First-principles data

## TaNbMnRu3 (space group I4/mmm)
MS-PBEl results
remark: doubtful: it includes the strain energy of another functional's geometry
Ta₂MnRu₃–Nb₂MnRu₃ mixing energy (P4/mmm endmembers as reference): -0.724 meV per atom